- Ba2OTe (space group P4/nmm), N on O's site: r²SCAN+rVV10 with HSE06 band edges ZPL for capture of a valence-band hole (initial charge state -1) 1.83 eV, Franck–Condon relaxation energy on hole trapping by the -1 charge state 0.52 eV, avg. phonon energy (h⁺ capture at q = -1) 27 meV, lower limit of the Huang-Rhys parameter for hole capture at q = -1 19.1, classical activation barrier to radiationless hole capture at a centre of charge -1 0.82 eV, peak emission energy E_em for hole capture at charge -1 (if radiative) 1.31 eV
- Ge8Se7S (space group P-1, no. 2), point defect As(Ge), Wyckoff site 2i, x = 0.35, y = 0.46, z = 0.12: r²SCAN+rVV10 with HSE06 band edges zero-phonon line energy E_ZPL for capture of an electron by the defect with charge 0 0.71 eV, lattice relaxation energy for electron capture by the 0 charge state 0.50 eV, mean phonon energy ħω for electron capture at q = 0 6 meV, Huang–Rhys factor (lower bound) for electron capture in the 0 charge state 79.2, classical barrier height E_b for radiationless electron capture at defect charge 0 0.02 eV
- SrIn2O4 (space group Pnma), O vacancy, site 4c at 0.48 0.25 0.28: DD-RSH-CAM (remark: further charges may be stable) ZPL for capture of a valence-band hole (initial charge state +1) 3.36 eV, Franck–Condon relaxation energy on hole trapping by the +1 charge state 0.95 eV, avg. phonon energy (h⁺ capture at q = +1) 46 meV, lower limit of the Huang-Rhys parameter for hole capture at q = +1 20.9, classical activation barrier to radiationless hole capture at a centre of charge +1 1.52 eV, peak emission energy E_em for hole capture at charge +1 (if radiative) 2.40 eV
- RhGeTe3 (space group R-3, no. 148), point defect Br(Te): r²SCAN+rVV10 with HSE06 band edges zero-phonon line energy E_ZPL for capture of an electron by the defect with charge 0 0.36 eV, lattice relaxation energy for electron capture by the 0 charge state 0.15 eV, mean phonon energy ħω for electron capture at q = 0 13 meV, Huang–Rhys factor (lower bound) for electron capture in the 0 charge state 11.6, classical barrier height E_b for radiationless electron capture at defect charge 0 0.07 eV, emission maximum assuming radiative electron capture by a center of charge 0 0.21 eV